First-principles data

formula & space group & case & functional & remark & nearest-neighbour distance d$_{NN}$ of Bi (neighbour: O), charge +4 [Å] & Bi dopant offset from the lattice site at q = +4 [Å] \\
\hline
ferroelectric lithium niobate & R3c & substitutional Bi impurity at the Nb site & DFT (r2SCAN) & this charge state isn't settled & 2.01 & 0.16 \\